{"formula": "Co2Ni2Zn", "sg": "I4/mmm", "xc": "r2SCAN", "modulus of elasticity in shear [GPa]": 91, "tensile modulus [GPa]": 236}
{"formula": "Na3Co7O14", "sg": "Cm", "xc": "r2SCAN+U+rVV10", "modulus of elasticity in shear [GPa]": 46, "tensile modulus [GPa]": 120}
{"formula": "monoclinic AgVTeO5", "sg": "P2_1/c", "xc": "r2SCAN+rVV10", "modulus of elasticity in shear [GPa]": 21, "tensile modulus [GPa]": 56}
{"formula": "trigonal AuSnF9 (gold tin fluoride)", "sg": "P-3", "xc": "r2SCAN+rVV10", "modulus of elasticity in shear [GPa]": 16, "tensile modulus [GPa]": 40}